crystal; space group; functional; result
Nb2In; I4/mmm; DFT-r2SCAN; "shear modulus 71.8 GPa; Young's modulus 184 GPa; Poisson ratio 0.28; density 8.59 g/cm³; hydrostatic bulk modulus 141 GPa; universal anisotropy index 0.77"
Sc4PtGa12; No. 229; DFT-r2SCAN; volume 17 Å³/atom
Ca3NiSn3; No. 12; DFT-r2SCAN; "field gradient Vzz (Ni) 2.24 ×10²¹ V/m²; field gradient's asymmetry (Ni) 0.01; quadrupole coupling size (Ni) 8.78 MHz; highest NQR line (Ni) 4.39 MHz"
MnIn2AlS6; No. 15; DFT-r2SCAN; energy of formation -0.9 eV/atom
Pa2SnS6; No. 15; r2SCAN+rVV10 shifted to the HSE06 gap; "refractive index at long wavelengths 2.73; electronic permittivity 7.44; refractive index at 589 nm 3.17; birefringence at long wavelengths 0.177; birefringence at 589 nm 0.268; onset of direct absorption at 1 per μm 2.29 eV"
LaYGa2; Fm-3m; DFT-r2SCAN; "plasma frequency 4.06 eV; rms Fermi velocity 6.09 ×10⁵ m/s; resistivity times mean free path 20.0 ×10⁻¹⁶ Ω m²"
LaZrZn2; No. 123; DFT-r2SCAN; states at the Fermi level 0.71 per eV per atom
Ba3BiO6; No. 14; DFT-HSE06; calculated gap of one spin 3.84 eV
CoBPO4(OH)2; No. 152; r2SCAN+U shifted to the HSE06 gap; "refractive index at long wavelengths 1.64; electronic permittivity 2.68; refractive index at 589 nm 1.65; birefringence at long wavelengths 0.031; birefringence at 589 nm 0.032; Abbe number 73"
CaPtIn3; No. 62; DFT-r2SCAN; energy of formation -0.6 eV/atom
NaInGe; No. 216; DFT-r2SCAN; "wavelength (dip in reflectance) 560 nm; reflectance (dip in reflectance) 40 %"
Y5Ir2Pb; No. 140; DFT-r2SCAN; net spin moment (with spin-orbit coupling) 0.47 μB per formula unit
NaV(SO4)2; C2/m; r2SCAN+U; Curie Weiss temperature -1.4 K
RbNaTiF6; P312; DFT-r2SCAN; energy of formation -3.5 eV/atom
Ba8IrAu3; No. 21; DFT-r2SCAN; states at the Fermi level 0.55 per eV per atom
Rb2BaZn3F12; No. 166; DFT-r2SCAN; "magnetisation 0.083 T; spin polarisation at Fermi level -100 %"
La2Au3Sn6; Cmcm; DFT-r2SCAN; states at the Fermi level 0.39 per eV per atom
Y2FeCo3Si4; No. 115; DFT-r2SCAN; "width of hyperbolic range 0.00 eV; mean interband ε2 from 800 to 2500 nm 27"
Ag2IrCl8; No. 12; DFT-HSE06; sizes of the largest moments within atomic spheres (Ir) 0.57 μB
Cs6CaCl8; R-3; r2SCAN+rVV10 shifted to the HSE06 gap; "onset of direct absorption at 1 per μm 6.23 eV; calculated onset above band gap 0.08 eV; onset of direct absorption at 10 per μm 6.79 eV; direct absorption at 589 nm 0.00 per μm; efficiency of an ideal solar cell 0.5 μm thick by direct absorption 0.0 %"
RbBiZn2Br8; R-3; r2SCAN+rVV10 shifted to the HSE06 gap; "refractive index at long wavelengths 2.03; electronic permittivity 4.12; refractive index at 589 nm 2.12; birefringence at long wavelengths 0.011; birefringence at 589 nm 0.015; Abbe number 16"
CaAg4Sn12; Im-3; DFT-r2SCAN; volume 27 Å³/atom
LaTa2Fe9; No. 166; DFT-r2SCAN; "resistivity times mean free path along worst axis 20.3 ×10⁻¹⁶ Ω m²; spin polarisation of current 13 %"
Y2RhGa3; No. 8; DFT-r2SCAN; bulk modulus 93 GPa